Computed values

Q: What does WC give for Hf2Sn in P63/mmc?
A: The formation energy from the elements is -0.35 eV/atom.